Calculated properties

Formula & System & Method & Remark & Mean length of the stretching bonds [Å] \\
\hline
low-cristobalite SiO$_2$(101) (single-silanol coverage: 4.9 nm⁻²) & band of the antisymmetric N-H stretch of NH2 bonded to Hf (one mode per cell) at the reacting site after the step O-HfBr3* + NH3 → O-HfBr2(NH2)* + HBr (earlier: HfBr4 binds at O-H and loses Br as HBr), cell covering 1.6 square nanometres & DFT-PBEsol & another conformer than in r2SCAN+rVV10; the product may have lower forms & 1.025 \\